Crystal, Space group, Case, Functional, Remark, Formation energy [eV]
Co3Mo4, Cmmm, "neutral C_i, Co-rich limit, 28-atom supercell", HSE06, doubtful: it includes the strain energy of another functional's geometry, 0.60
TaMo2, I4/mmm, "neutral Ta vacancy, 27-atom cell, Ta-rich", SevenNet-0 (machine-learned potential), -, 3.04
ScAuO3, Cmmm, "neutral Au interstitial, 30-atom cell, from the pure elements", HSE06, doubtful: it includes the strain energy of another functional's geometry, 4.10
Ag2ZnCl4, I-4, "neutral Ag vacancy (site 1 of 2), 35-atom cell, from the pure elements", LAK, doubtful: it includes the strain energy of another functional's geometry, 1.89
PtCa2Ge2, C2/m, "neutral Ge_Pt, 30-atom cell, chemical potentials of the pure elements", PBEsol, -, 1.42
ZnHg2Cd3Te6, Pm, "neutral Cd_Te (site 1 of 6), 24-atom cell, chemical potentials of the pure elements", HSE06, doubtful: it includes the strain energy of another functional's geometry, 2.56
LiZnBO3, P-1, "neutral Li interstitial, 48-atom cell, from the pure elements", MACE-MPA-0 (machine-learned potential), -, -1.29
Pb6S2SeTe3, C2, "neutral V_S (site 2 of 2), 36-atom cell, chemical potentials of the pure elements", HSE06, -, 2.28
Ti2SiAs3, P-4m2, "neutral O_i, 24-atom cell, chemical potentials of the pure elements", SevenNet-l3i5 (machine-learned potential), -, -1.85
Zn2Rh2Sr, I4/mmm, "neutral Zn_Rh (6-fold site), 30-atom cell, chemical potentials of the pure elements", r2SCAN+SOC, doubtful: it includes the strain energy of another functional's geometry, 0.03
Mg2Rh3Ge2, R-3m, "neutral Ge-on-Rh antisite (14-fold site), 28-atom cell, from the pure elements", PBEsol, -, 1.59
NiSe2V2O10, P-1, "neutral Vac_O (site 5 of 5), 30-atom cell, chemical potentials of the pure elements", r2SCAN+rVV10, -, 3.62
TcCsCl6, R-3m, "neutral Tc_i, 32-atom cell, chemical potentials of the pure elements", r2SCAN+SOC, -, 1.53
MgLa2CBi, P4/mmm, "neutral V_Mg, 40-atom cell, chemical potentials of the pure elements", HSE06, doubtful: it includes the strain energy of another functional's geometry, 0.67
CdNaSbS3, C2/c, "neutral V_Cd (site 1 of 2), 24-atom cell, chemical potentials of the pure elements", AM05, doubtful: it includes the strain energy of another functional's geometry, 3.16
Sc3Te4, Pbam, "neutral Te_i, Sc-rich limit, 28-atom supercell", PBEsol, -, 4.32